Simulation summary

When spinel AgIn5S8 is calculated with r²SCAN, the ΔHf is -0.73 eV/atom.